r2SCAN meta-GGA predicts that the Y-Ti-Zn compound YTi₂Zn₉ (R-3m, no. 166) has a formation energy of -0.3 eV per atom. r2SCAN meta-GGA predicts that Cs2W2O7 (P21/c) has a theoretical band gap of 3.1 eV. r2SCAN+rVV10 gives Cu₂Ga₂Te₃Se (C2, no. 5) a mean Bader basin volume (Cu) of 16.4 Å³, a mean Bader basin volume (Ga) of 17.2 Å³, a mean Bader basin volume (Te) of 35.8 Å³ and a mean Bader basin volume (Se) of 29.3 Å³. r2SCAN meta-GGA predicts that the La-Ga-Al compound LaGa₂Al₃ (C2/m, no. 12) has a field gradient Vzz (La) of 2.04 ×10²¹ V/m², a field gradient's asymmetry (La) of 0.73, a quadrupole coupling size (La) of 10.2 MHz and a highest NQR line (La) of 2.05 MHz.